Simulation summary

With PBE, we obtain for KTiI3 [Cmcm] a net spin moment of 0.0 μ_B/atom.